DFT results

r²SCAN run on Na3LuCl6 (space group No. 146) finished: hole effective mass mh* harmonically averaged over directions = 1.526 m_0
r²SCAN run on Sc2NaCuO4 (space group No. 166), 1 + 1 superlattice (remark: doubtful) finished: hole effective mass mh* harmonically averaged over directions = 4.969 m_0
r²SCAN run on MgCu2GeTe2Se2 (space group Fmm2) (remark: doubtful: the gap is so narrow that the bands may be inverted) finished: hole effective mass mh* harmonically averaged over directions = 0.199 m_0
r²SCAN run on ordered Ga0.2Al0.8N (space group No. 44) (remark: doubtful) finished: hole effective mass mh* harmonically averaged over directions = 0.893 m_0